[r²SCAN ΔSCF on r²SCAN+rVV10 geometries] clean amorphous InGaZnO4 surface, In atom (bonded to 3 C, and to O of the surface) of intact adsorbed InEt3, surface coverage 0.86 nm⁻² (remark: its lab check passed, but had no case like this; one small patch, and a learned potential made the glass; at best metastable, as a reacted form is lower): ΔE_B(In 3d5/2) relative to the substrate line = -0.85 eV, initial-state contribution to the substrate-referenced indium 3d5/2 binding-energy shift = -0.76 eV, relaxation contribution to the In 3d5/2 chemical shift with respect to the substrate peak = -0.09 eV
[HSE06 ΔSCF on r²SCAN+rVV10 geometries] In2O3(111) (bixbyite, clean surface), surface In atom (bonded to 4 O, and to Cl of the adsorbate; 0.9 Å below the adsorbate-free surface's top heavy atom; one of 2 alike) beside the adsorbed product of the step MoO2Cl2 → MoO2Cl* + Cl*, surface coverage 0.56 nm⁻² (remark: its lab check passed, but had no case like this; the product may have lower forms): ΔE_B(In 3d5/2) relative to the substrate line = 0.53 eV